wurtzite AlN (P6$_{3}$mc), Ca$_{Al}$-V$_{N}$ associate, charge +1, spin 1/2, about Cs symmetry, nucleus: Al with 3 N at 1.82 to 1.85 Å, with the most spin, mean of 2 alike | PBEsol on HSE06 geometries | ²⁷Al quadrupolar coupling constant 20.7 MHz | atomic spin population (Voronoi partitioning) 0.232 electrons